First-principles data

DFT-PBEsol gives molybdenum phosphide (11-20) (P-6m2) (4.9-Å-thick slab) (remark: doubtful: it includes the strain energy of another functional's geometry) a surface energy γ of 2.5 J/m².
PET-OMAD-S (machine-learned potential) gives ordered AlP0.8As0.2 (100) (Imm2) (5.8-Å-thick slab) a surface energy γ of 1.0 J/m².
optB86b-vdW predicts that α-tantalum hemicarbide (10-10) (P-3m1) (5.4-Å-thick slab) (remark: doubtful: it includes the strain energy of another functional's geometry) has a surface energy γ of 3.9 J/m².
DFT-PBEsol predicts that Al2NP (11-20) (P3m1) (8.6-Å-thick slab) has a surface energy γ of 0.4 J/m².
PBE+D3 gives Al3PAs2 (11-20) (P3m1) (4.0-Å-thick slab) (remark: doubtful: it includes the strain energy of another functional's geometry) a surface energy γ of 0.8 J/m².
DFT-PBEsol predicts that indium bismuthide (100) (P4/nmm) (9.9-Å-thick slab) (remark: doubtful: it includes the strain energy of another functional's geometry) has a surface energy γ of 0.5 J/m².
DFT-PBE gives the (010) face of yttrium niobium silicide YNbSi4 (Amm2) (5.5-Å-thick slab) a surface energy γ of 1.6 J/m².
MACE-MPA-0 (machine-learned potential) predicts that the (10-10) surface of h-MgO (P63/mmc) (15.2 Å film) has a surface energy γ of 1.0 J/m². Experiment gives MgO (Fm-3m) a surface energy of 1.2 J/m² (298 K).
PET-OMat-S (machine-learned potential) predicts that manganese sulfide (110) (Fm-3m) (5.1-Å-thick slab) has a surface energy γ of 0.8 J/m².
MACE-MPA-0 (machine-learned potential) predicts that the (110) surface of BeCo (Pm-3m) (10.9 Å film) has a surface energy γ of 2.7 J/m².
DFT-PBE predicts that ordered Ga0.2Al0.8As (100) (Imm2) (8.0-Å-thick slab) (remark: doubtful: it includes the strain energy of another functional's geometry) has a surface energy γ of 0.7 J/m².
DFT-PBE gives ordered In0.8Ga0.2As (100) (Imm2) (6.5-Å-thick slab) a surface energy γ of 0.5 J/m².
DFT-PBEsol predicts that ordered In0.5Al0.5N (010) (Pna21) (10.0-Å-thick slab) has a surface energy γ of 1.9 J/m².
DFT (LDA) predicts that the (11-20) face of beryllium zinc oxide BeZnO2 (P3m1) (4.5-Å-thick slab) (remark: doubtful: it includes the strain energy of another functional's geometry) has a surface energy γ of 1.1 J/m².
DFT (LDA) gives LiMgPdSn-type RuFeCoSi (110) (4.0-Å-thick slab) a surface energy γ of 2.5 J/m².
DFT-PBEsol gives the (100) surface of IrO2 (P42/mnm) (9.0 Å film) a surface energy γ of 2.3 J/m².
PET-OMat-S (machine-learned potential) gives the (10-10) surface of CsC8 (P6/mmm) (12.9 Å film) a surface energy γ of 2.4 J/m².
DFT-r2SCAN predicts that Pb3SSeTe (11-20) (P3m1) (8.9-Å-thick slab) (remark: doubtful: it includes the strain energy of another functional's geometry) has a surface energy γ of 0.3 J/m².
WC predicts that the (11-20) surface of In5P2AsSb2 (R3m) (8.7 Å film) (remark: doubtful: it includes the strain energy of another functional's geometry) has a surface energy γ of 0.5 J/m².
SevenNet-l3i5 (machine-learned potential) gives the (100) face of vanadium rhodium cobalt germanide V2RhCoGe2 (Pmn21) (5.6-Å-thick slab) a surface energy γ of 1.7 J/m².
DFT-PBE predicts that the (100) surface of TaSiAs (P4/nmm) (3.5 Å film) has a surface energy γ of 1.5 J/m².
MACE-MPA-0 (machine-learned potential) predicts that ordered AlAs0.5P0.5 (010) (Pmc21) (6.8-Å-thick slab) has a surface energy γ of 0.6 J/m².
revPBE predicts that rock-salt germanium carbide (001) (8.7-Å-thick slab) (remark: doubtful: it includes the strain energy of another functional's geometry) has a surface energy γ of 0.4 J/m².
WC gives the (10-10) surface of TiAl (P-3m1) (7.7 Å film) (remark: doubtful: it includes the strain energy of another functional's geometry) a surface energy γ of 1.6 J/m².